DFT results

gaseous GeMe2Br, name: bromodimethylgermanium by r2SCAN-D4//ωB97X-D3(BJ) (remark: not checked against measurements) → vertical ionization energy 7.91 eV, adiabatic ionization energy 6.94 eV, vertical electron affinity 1.16 eV, adiabatic electron affinity 2.00 eV, anion vertical detachment energy 2.55 eV
gaseous TeO, name: tellurium monoxide by B2GP-PLYP-D3(BJ)//ωB97X-D3(BJ) (remark: not checked against measurements) → vertical ionization energy 9.05 eV, adiabatic ionization energy 9.15 eV, vertical electron affinity 1.44 eV, anion vertical detachment energy 1.52 eV